{"compound": "gas-phase dissociative electron attachment e⁻ + Sb(OEt)2 → Sb(OEt) + OEt⁻", "method": "ωB97M-V//ωB97X-D3(BJ)", "remark": "not checked against measurements", "thermochemical threshold at 0 K [eV]": 1.26}